Calculated properties

## Ag (Fm-3m), Mg on Ag's site at the coherent twin boundary on (111), relative to its site in the bulk
PBEsol on rescaled r²SCAN geometries (VASP) results
remark: not checked against measurements
segregation energy in a hexagonally stacked layer 0.0 Å from the fault centre: -0.015 eV
site energy at 2.4 Å from the fault center (cubic stacking): -0.007 eV

## water-induced Si–O bond rupture in a low-κ organosilicate modeled as a Si(CH3)2(OH)-OH cluster in aqueous solution, alternative direct route with no adduct rather than the lowest route found, in neat water with 3 additional explicit waters
DLPNO-CCSD(T)/CBS//B3LYP-D4 plus ωB97M-V/SMD solvation results
remark: this method missed its lab check
largest free energy barrier at 25 °C measured from the reactants or any preceding minimum: 146.2 kJ/mol

## h-boron nitride, antisite N on the B sublattice next to a missing B atom (NB–VB), at the measured lattice, charge +2, C2v symmetry, atom: the other of the defect's two N, with 1 N and 2 B as neighbours
RPBE results
remark: the defect's name may not fit its relaxed structure
largest wavenumber from the one-atom partial Hessian (rest of the lattice frozen): 1029 1/cm

## zircon (ZrSiO4), Al dopant on a Si site next to H at an interstitial site (Al(Si)–H(i)), charge 0, atom: O with 1 Al at 1.71 Å and 2 Zr at 2.04 to 2.21 Å, 1.7 Å from the defect
DFT-r2SCAN results
ground-state Bader charge of O: -1.43 e
O Bader charge variation ΔQ with respect to the perfect lattice: 0.05 e

## S-modified Mo(110) (7.2 S nm⁻² added to the bare surface), recoil ejection of S from the surface, 6.345 eV primary knock-on atom S, 0.01 Å deeper than the outermost atom, 4 S–Mo bonds to the slab, directed along the normal toward vacuum, 0.84 nm² cell, 0 K, one simulation
r²SCAN molecular dynamics results
E⊥(S) at t = 8.87 fs: 5.01 eV
E⊥(S) at t = 19.83 fs: 2.88 eV
E⊥(S) at t = 35.2 fs: 1.30 eV
E⊥(S) at t = 53.36 fs: 0.72 eV
E⊥(S) at t = 83.08 fs: 0.40 eV

## adsorbate-free Pt(111) surface, ordered monolayer of the carboxylic acid C13H10O2 (R-COOH → RCOO* + ½ H2, R = biphenyl-4-yl), coverage 5 molecules nm⁻², 2 per surface cell
r²SCAN+rVV10 on rev-vdW-DF2 geometries results
remark: this kind of calculation missed its lab check; such changes were mostly too negative
work function difference (coated minus uncoated): -2.43 eV

## polar orthorhombic ZrO2 (space group 29) with cation-site Zn at 3.12% and compensating O vacancies on 1.56% of the O sublattice, uniform switching through the tetragonal structure, (111) film, ε_biax = +2%, one quasirandom Zr31ZnO63 cell
DFT-PBEsol results
remark: the same calculation in r2SCAN+rVV10 missed its lab check; real films switch at far lower fields
intrinsic Ec from the steepest slope of the path (forward): 5.5 MV/cm
theoretical intrinsic coercivity from the steepest slope of the polarization-reversal path, backward: 5.7 MV/cm

## Ir(hfac)(CO)2 adsorbed on Ir(211) precovered with 5.5 CH3 per nm², 1.82 nm² cell, hfac: hexafluoroacetylacetonate
rev-vdW-DF2 results
shortest Ir(adsorbate)–Ir(surface) bond length: 2.65 angstrom
minimum bond length from adsorbed-species carbon to surface iridium: 1.97 angstrom
minimum bond length from adsorbed-species oxygen to surface iridium: 2.04 angstrom
length of the longest Ir-C bond within the adsorbed species: 2.15 angstrom
length of the longest C-O bond within the adsorbed species: 1.34 angstrom
longest C-C bond length in the adsorbate: 1.56 angstrom